Calculated properties

We ran r²SCAN+rVV10 on the (21$\bar{3}$0) wurtzite cadmium selenide surface (space group P6$_{3}$mc) and found that its surface energy σ is 0.44 J m-2. We ran DFT (r2SCAN) on a neutral vacancy on the magnesium sublattice (VMg) in Mg$_{5}$Au$_{4}$Ge (space group C2/m) (under magnesium-rich conditions) and found that its formation energy E$_{f}$ is 1.21 eV. When the (001) surface of Ca6Pd5 (space group Immm) is calculated with DFT (r2SCAN), the surface energy σ is 0.70 J m-2. When SrLa$_{2}$WO$_{7}$ (space group P2$_{1}$/c) is calculated with DFT (r2SCAN), the rigidity modulus is 53 GPa and the modulus of elasticity is 137 GPa. When KCu$_{4}$Se$_{2}$ (space group R$\bar{3}$m) is calculated with DFT (r2SCAN), the total magnetic moment per atom is 0.00 μB per atom. We ran DFT (r2SCAN) on TlIn$_{3}$S$_{5}$ (space group C2/m) and found that its electron effective mass in the lightest direction is 0.36 m0, its maximum directional electron effective mass is 5.85 m0, its interband spacing to the next-higher band at the electron band edge is 0.60 eV, its minimum interband spacing to the next-higher band over near-edge electron states is 0.37 eV, its energy of the lowest opposite-spin conduction state above the conduction band minimum is 0.00 eV and its minimum eigenvalue of the hole effective-mass tensor is 1.04 m0. We ran r²SCAN+rVV10 on L21 ScNi$_{2}$Ga and found that its rigidity modulus is 59 GPa and its modulus of elasticity is 157 GPa. When MgMnTi$_{2}$O$_{6}$ (space group R3) is calculated with r²SCAN+U+rVV10, the total magnetic moment per atom is 0.00 μB per atom. When the (112) surface of CdZnS2 (space group P-4m2) is calculated with DFT (r2SCAN), the surface energy σ is 0.48 J m-2. When CoTeO4 (space group P21/c) is calculated with r²SCAN+U, the theoretical density is 6.18 g/cm³ and the energy relative to competing phases is -74 meV per atom. We ran DFT (r2SCAN) on the (0001) bismuth scandate surface (space group R3c) (remark: may be polar) and found that its surface energy σ is 1.27 J m-2. We ran BEEF-vdW, on RPBE's structures on the (110) surface of half-Heusler TiRhSb (space group F-43m) and found that its ΔE_CO* (BEEF-vdW) is -1.54 eV. We ran DFT (r2SCAN) on CuCd$_{2}$GaS$_{4}$ (space group I$\bar{4}$2m) and found that its theoretical density is 4.63 g/cm³, its energy relative to competing phases is 26 meV per atom and its cohesive energy (E$_{coh}$) is 3.32 eV per atom. We ran DFT (r2SCAN) on TiNi6Zn5 (space group P2/m) and found that its rigidity modulus is 69 GPa and its modulus of elasticity is 182 GPa. When orthorhombic LaInO3 (space group Pnma) is calculated with DFT (r2SCAN), the ΔH$_{f}$ is -2.80 eV per atom. We ran DFT-PBEsol on Bi4InTe7 (space group P-3m1) and found that its average surface energy of the equilibrium crystal shape is 0.18 J m-2, its area fraction of the dominant facet family in the Wulff shape is 60 %, its flatness of the equilibrium crystal habit is 3.535, its elongation of the equilibrium crystal shape is 1 and its energy of formation of a 5 nm nanocrystal is -0.155 eV per atom.